| crystal | symmetry | system | functional | bulk modulus K [GPa] |
|---|---|---|---|---|
| Os₃WTm₂ | P6₃/mmc, No. 194 | without spin polarization | DFT (PBE) | 208 |